Calculated properties

Formula  Symmetry  Case  Method  Remark  Defect formation energy [eV]
RbAgInCl<sub>6</sub>  C2  neutral interstitial He (He<sub>i</sub>), 27-atom supercell, referenced to the pure elements  PET-MAD-S 1.6 (machine-learned potential)  -  0.2
CuAlF6  R-3  neutral H interstitial, 32-atom cell, from the pure elements  PBEsol  -  -2.0
Ba<sub>2</sub>Pt<sub>4</sub>NiGe<sub>3</sub>  P-4m2  neutral vacancy on the Ge sublattice (VGe) (5-fold site), 30-atom supercell, referenced to the pure elements  HSE06  doubtful: it includes the strain energy of another functional's geometry  1.3
HfSe5  Cmcm  neutral Hf vacancy, 36-atom cell, Hf-rich  LDA  doubtful: it includes the strain energy of another functional's geometry  6.6
Ga<sub>3</sub>AlP<sub>3</sub>As  Pmm2  neutral As on the P site (AsP) (site 4 of 6), 32-atom supercell, referenced to the pure elements  HSE06  doubtful: it includes the strain energy of another functional's geometry  0.2
Cd4AsSe2I  I-42m  neutral I vacancy, 32-atom cell, from the pure elements  LDA  doubtful: it includes the strain energy of another functional's geometry  3.6
Ru4Zn2SnGe  P4/mmm  neutral Zn vacancy (14-fold site), 32-atom cell, from the pure elements  r2SCAN+SOC  doubtful: it includes the strain energy of another functional's geometry  2.0
Sn<sub>2</sub>Sb<sub>2</sub>Te<sub>5</sub>  Cm  neutral vacancy on the Sb sublattice (VSb) (site 2 of 2), 36-atom supercell, referenced to the pure elements  BLYP  doubtful: it includes the strain energy of another functional's geometry  -0.2
Fe5Pt4Pd  C2/m  neutral Pd-on-Pt antisite (next to 8 Fe and 4 Pt), 30-atom cell, from the pure elements  LDA  doubtful: it includes the strain energy of another functional's geometry  0.3
Ca2PtAl3  R-3m  neutral Ca-on-Al antisite, 24-atom cell, from the pure elements  PBEsol  -  1.8
TbAg₂Si₂  I4/mmm  neutral V_Tb center, 25-atom cell, from the pure elements  PBEsol  -  4.1
MgCdSSe  P3m1  neutral interstitial H (H<sub>i</sub>), 48-atom supercell, referenced to the pure elements  HSE06  doubtful: it includes the strain energy of another functional's geometry  2.3
CaMg3Al8  P3m1  neutral Al vacancy (site 4 of 4), 36-atom cell, from the pure elements  LDA  doubtful: it includes the strain energy of another functional's geometry  0.6
Ba<sub>5</sub>Bi<sub>2</sub>O<sub>2</sub>  P4/mmm  neutral vacancy on the Ba sublattice (VBa) (14-fold site), 36-atom supercell, referenced to the pure elements  PBEsol  doubtful  3.9
Ga<sub>7</sub>BAs<sub>4</sub>Sb<sub>4</sub>  P1  neutral vacancy on the Ga sublattice (VGa) (site 1 of 7), 32-atom supercell, referenced to the pure elements  r2SCAN  doubtful  1.9
TiHf<sub>2</sub>NbO<sub>8</sub>  Cmm2  neutral Nb on the Hf site (NbHf) (site 1 of 2), 24-atom supercell, referenced to the pure elements  r2SCAN  doubtful  2.8
Zr<sub>4</sub>InC<sub>2</sub>Se  P-6m2  neutral vacancy on the Zr sublattice (VZr) (site 1 of 2), 32-atom supercell, referenced to the pure elements  PET-MAD-S 1.6 (machine-learned potential)  -  4.3
Ti<sub>2</sub>NbZn  I4/mmm  neutral vacancy on the Ti sublattice (VTi), 36-atom supercell, referenced to the pure elements  r2SCAN  -  1.9
As<sub>10</sub>Te<sub>3</sub>  R-3m  neutral vacancy on the As sublattice (VAs) (site 1 of 5), As-rich environment, 52 atoms per supercell  r2SCAN+D3(BJ)  -  1.3
Ti2CoCu3Al2  Pm  neutral Ti vacancy (next to 4 Al, 6 Cu and 4 Ti), 32-atom cell, from the pure elements  r2SCAN+rVV10  -  2.0
Ti5Ga2Sn  Fmmm  neutral Ti vacancy (site 1 of 3), 32-atom cell, from the pure elements  PBEsol  -  2.2
La<sub>2</sub>Pd<sub>5</sub>Si<sub>2</sub>  P4/mmm  neutral Pd on the La site (PdLa) (12-fold site), 36-atom supercell, referenced to the pure elements  r2SCAN  -  2.6
In<sub>8</sub>P<sub>7</sub>As  Pmmm  neutral P interstitial (P<sub>i</sub>), 32-atom supercell, referenced to the pure elements  PET-MAD-S 1.6 (machine-learned potential)  -  0.8
Sc5AlN6  Cmmm  neutral Li interstitial, 24-atom cell, from the pure elements  vdW-DF2  doubtful: it includes the strain energy of another functional's geometry  3.2
VW4CN4  P3m1  neutral W vacancy (site 4 of 4), 40-atom cell, from the pure elements  SG4  doubtful: it includes the strain energy of another functional's geometry  -0.5
PdAgO<sub>2</sub>  C2/m  neutral vacancy on the O sublattice (VO) (3-fold site), 24-atom supercell, referenced to the pure elements  optB88-vdW  doubtful: it includes the strain energy of another functional's geometry  2.0
Sc<sub>6</sub>InAlN<sub>8</sub>  Cm  neutral vacancy on the Sc sublattice (VSc) (site 5 of 6), 32-atom supercell, referenced to the pure elements  PBEsol  -  9.5
Sc<sub>3</sub>Ir<sub>2</sub>NiSn<sub>3</sub>  P31m  neutral vacancy on the Sn sublattice (VSn), 27-atom supercell, referenced to the pure elements  HSE06  doubtful: it includes the strain energy of another functional's geometry  3.1
Mg<sub>4</sub>Sc<sub>5</sub>Al  P4/mmm  neutral Sc on the Al site (ScAl), 40-atom supercell, referenced to the pure elements  MACE-MPA-0 (machine-learned potential)  -  1.3
hexagonal Ge<sub>2</sub>Bi<sub>2</sub>Te<sub>5</sub>  -  neutral vacancy on the Te sublattice (VTe) (next to 3 Ge), 36-atom supercell, referenced to the pure elements  rev-vdW-DF2  -  2.1
ZrTa<sub>2</sub>AlC<sub>2</sub>  P6<sub>3</sub>/mmc  neutral interstitial H (H<sub>i</sub>), 48-atom supercell, referenced to the pure elements  LDA  doubtful: it includes the strain energy of another functional's geometry  -0.1
ZrFe<sub>12</sub>  Immm  neutral vacancy on the Fe sublattice (VFe) (site 3 of 3), Fe-rich environment, 26 atoms per supercell  r2SCAN  -  2.2